Simulation summary

Calculations on the (0 0 1) face of Hg2SnSe4 (space group I-4, #82) (terminated by a half-occupied layer of Hg, with 2 Se beneath) with r2SCAN+rVV10 yield a mean specific surface energy of 0.35 J/m² and a mean direction-averaged surface stress (tensile positive) of 0.1 N/m.